| Crystal | System | Method | Remark | Energy barrier to attain the tetragonal phase [meV per formula unit] |
|---|---|---|---|---|
| polar orthorhombic (Pca21) ZrO2 with La on 12.5% of the cation sites and compensating vacancies on 3.12% of the O sites, with the dopants filling adjacent cation planes in turn, normal to the polar phase's a axis | stress-free, Zr28La4O62 cell, uniform polarization reversal through the tetragonal structure | HSE06 on r2SCAN+rVV10 geometries | not checked against measurements; a more distorted form of the stress-free polar phase is lower; the tetragonal structure is distorted; the reversed state isn't stable | 14.9 |
| ZrO$_{2}$ (polar orthorhombic, Pca2_1) co-doped with La on 12.5% and Si on 6.25% of cation sites, with charge-compensating vacancies on 3.12% of the O sublattice | zero stress, single Zr$_{26}$La$_{4}$Si$_{2}$O$_{62}$ SQS, homogeneous polarization switching via the tetragonal phase | r2SCAN+rVV10 | not checked against measurements; the polar phase is strongly distorted; the tetragonal structure is distorted; the reversed state isn't stable | 6.5 |
| polar orthorhombic (Pca21) HfO2 with Cd on 9.38% of the cation sites and compensating vacancies on 4.69% of the O sites | stress-free, one quasi-random Hf29Cd3O61 cell, uniform polarization reversal through the tetragonal structure | HSE06 on r2SCAN+rVV10 geometries | not checked against measurements; the tetragonal structure is distorted; the reversed state isn't stable | 20.9 |
| polar orthorhombic (Pca21) HfO2 with Be on 9.38% of the cation sites and compensating vacancies on 4.69% of the O sites | stress-free, one quasi-random Hf29Be3O61 cell, uniform polarization reversal through the tetragonal structure | HSE06 on r2SCAN+rVV10 geometries | not checked against measurements; the polar phase is strongly distorted; a more distorted form of the stress-free polar phase is lower; the tetragonal structure is distorted; the reversed state isn't stable | 12.2 |